tetragonal (P42/nmc) ZrO2 with Y on 3.12% of the cation sites and F on 1.56% of the anion sites, stress-free, one quasi-random Zr31YO63F cell
functional: LDA
remark: the same calculation in r2SCAN+rVV10 missed its lab check
mean static permittivity (at fixed strain): 39.6
lowest principal static permittivity (at fixed strain): 20.4
middle principal static permittivity (at fixed strain): 48.2
highest principal static permittivity (at fixed strain): 50.2

the reaction IrCp(CO)2* + O* → IrCp(CO)* + CO2* on Ir(211)
functional: rev-vdW-DF2
remark: this method puts whole depositions too far uphill; a pose with a barely broken bond is lower
reaction energy (each species adsorbed separately): 0.54 eV

La3TiBi5 [P63/mcm], r2SCAN structure
functional: PBEsol + Boltzmann transport with a constant mean free path
remark: the same calculation in r2SCAN missed its lab check; without dispersion, so weakly bound layers or chains may lie too far apart; the mean Hall coefficient's sign depends on the scattering that is assumed; so anisotropic that a polycrystal's value can lie far from the mean
ordinary weak-field Hall coefficient at 295 K (negative if electron-like) (field along a): 7.42 ×10⁻¹⁰ m³/C
ordinary weak-field Hall coefficient at 295 K (negative if electron-like) (field along c): -30.7 ×10⁻¹⁰ m³/C
ordinary weak-field Hall coefficient at 295 K (negative if electron-like) (averaged over directions): -5.29 ×10⁻¹⁰ m³/C

amorphous In-Zn mixed oxide with a molar In-to-Zn ratio of 1:1, Zn atom (neighbours O at 1.90, 1.94 and 2.00 Å; H at 1.69 Å; nearest metal Zn at 2.88 Å; 1.69 Å from the defect) at an O vacancy holding one H (charge +1; as H on metal; the missing O was bonded to 3 In and 1 Zn; nearest metals Zn at 1.9 Å, In at 2.2 Å, In at 2.6 Å, In at 2.7 Å and Zn at 2.7 Å)
functional: LAK on r2SCAN geometries
remark: such values missed their lab check; a learned potential made the glass
quadrupole coupling C_Q of ⁶⁷Zn: 16.5 MHz
field-gradient asymmetry η: 0.19

F⁻-mediated hydrolysis of the Si–O linkage in the SiO2 model compound Si(OSiH3)2(OH)-OSiH3 under aqueous conditions, 3 further explicit waters, etchant at 1 mol/L, associative path
functional: LC-ωPBE-D3(BJ)/SMD//B3LYP-D4
remark: this method missed its lab check; the change with temperature is unreliable
log10 of the Eyring rate per bond in s⁻¹ (80 °C, 1 mol/L of etchant): 0.2

anatase TiO2 supercell of 12 formula units with 2 Ti replaced by La and 1 O vacancy, lowest arrangement found, stress-free, space group P1, the ideal anatase cell's axes a ≤ b
functional: PBEsol on r2SCAN+rVV10 geometries
remark: not checked against measurements; the anatase cell is partly reconstructed
mean Born effective charge of O along a: -2.73 e
mean Born effective charge of O along b: -2.80 e
mean Born effective charge of O along c: -2.56 e

Cp adsorbed on Al-terminated θ-CuAl2(001)
functional: rev-vdW-DF2
remark: this method missed its lab check
formation energy (against CH4(g) and H2(g)): 4.99 eV

vacancy-compensated Be-doped HfO2 (monoclinic, P21/c) with 6.25% Be on cation sites and 3.12% vacancies on O sites, stress-free, one quasi-random Hf30Be2O62 cell
functional: r²SCAN
remark: not checked against measurements
mean optical permittivity: 4.38

near-interface Si dangling bond with three N back-bonds at Si3N4 on both polar faces of Al0.25Ga0.75N, 1.0 Å into the amorphous Si3N4 from interface 2, the N face, (000-1), of Al0.25Ga0.75N against Si3N4, total charge 0, reaction: Si• + H2O → Si-OH + H
functional: HSE06 + transition-state theory with a kT/h prefactor
remark: one path at one site in one model; the released atom ends up bonded, not free; not checked against measurements
log10 of the zero-point-corrected forward rate per second (at 125 °C): -0.3
log10 of the zero-point-corrected forward rate per second (at 400 °C): 5.3
log10 of the zero-point-corrected reverse rate per second (at 125 °C): 4.1
log10 of the zero-point-corrected reverse rate per second (at 400 °C): 7.9

3C-SiC, Zn_C, charge +4, Zn relaxed off the site, like an interstitial beside a vacancy, no free-carrier scattering, 1e20 defects/cm³
functional: PBEsol (partly with r2SCAN force constants) + T-matrix and Boltzmann transport
remark: the same calculation in r2SCAN missed its lab check on dopants that give free carriers; the defect's scattering is probably a little low; from a small supercell, whose images affect the defect strongly
mean phonon-defect scattering rate from the force-constant change alone (2 THz): 0.63 ns⁻¹
mean phonon-defect scattering rate from the force-constant change alone (3 THz): 4.6 ns⁻¹
mean phonon-defect scattering rate from the force-constant change alone (4 THz): 32 ns⁻¹
mean phonon-defect scattering rate from the force-constant change alone (6 THz): 240 ns⁻¹
mean phonon-defect scattering rate from the force-constant change alone (8 THz): 150 ns⁻¹
mean phonon-defect scattering rate from the force-constant change alone (12 THz): 140 ns⁻¹

beta-Si3N4, Pt_i, charge +1, spin 1/2, about Ci symmetry, nucleus: N with 3 Si at 1.77 Å and 1 Pt at 2.40 Å, 2.4 Å from the atom with the most spin, mean of 4 alike
functional: DD-PBE0 on HSE06 geometries
isotropic ¹⁴N hyperfine coupling a: 17.9 MHz
axial ¹⁴N hyperfine coupling b (A∥ = a + 2b): 4.10 MHz
quadrupole coupling eQVzz/h of ¹⁴N: -0.93 MHz
net spin on the atom (in its Voronoi cell): 0.074 electrons

amorphous Al2O3 with 7.2 OH/nm², reaction O-H* + MoO2Cl2 → O-MoO2Cl* + HCl at a full inhibitor layer of butyltrihydroxysilane (bound by Si(nBu)(OH)3 + OH* → SiC4H11O3* + H2O; 3.6 per nm²), less one molecule per cell,, 1.11 nm² cell, gas at 10 Pa
functional: transition-state theory on HSE06-D3(BJ)//r2SCAN+rVV10
remark: not checked against measurements; an unconfirmed saddle; one patch of a glass that a learned potential made; the slab has a lower form; with estimated vibrations
Arrhenius activation energy of the reaction from the adsorbed state (400 °C): 0.17 eV
log10 of the rate constant of the reaction from the adsorbed state in s⁻¹ (400 °C): 11.9
log10 of the reverse rate constant in s⁻¹ (400 °C): 13.0
log10 of the reaction probability per collision (400 °C): 0.0